Calculated properties

We ran r²SCAN on HgCd3SeTe3 (P3m1) and found that its electron effective mass is 0.05 m₀. We ran HSE on Cd3Ni9CN2 (P-3m1) (remark: doubtful: it includes the strain energy of another functional's geometry) and found that its formation energy from the elements is -0.06 eV/atom. We ran r²SCAN on L12 Pt3Fe (Pm-3m) (+0.8% equibiaxial strain in (001)) (remark: not the ground state) and found that its density of states within about 0.2 eV of the Fermi energy is 0.577 states/eV per atom, its average v_F is 4.894 10⁵ m/s, its spin polarisation in the vicinity of the Fermi level is -12.65 % and its maximum spin magnetic moment on a single atom is 3.659 Bohr magnetons. When unstrained Pt3Fe (Pm-3m) is measured, the ordered moment is 3.3 μB (for Fe). When KAt (F-43m) is calculated with GGA-PBEsol, the V/N is 65.6 Å³ per atom.